First-principles data

Q: What does PBEsol give for SnZn2Ba (R-3m, rhombohedral) (remark: without LO-TO splitting)?
A: The highest Γ-point phonon frequency is 156 1/cm.

Task: estimate the HSE06 result for Y3Al (Pm-3m).
Answer: N(E) within ~0.2 eV of E_F 0.909 states/eV per atom and mean carrier speed at the Fermi energy 4.005 10⁵ m/s